Calculated properties

Ti3ZnN [P63/mmc], (10-10) surface, 9.8 Å film by r²SCAN → mean distance to the nearest neighbour 2.195 Å, distance between the film's outermost nuclei 8.181 Å, shortest distance between two atoms 2.031 Å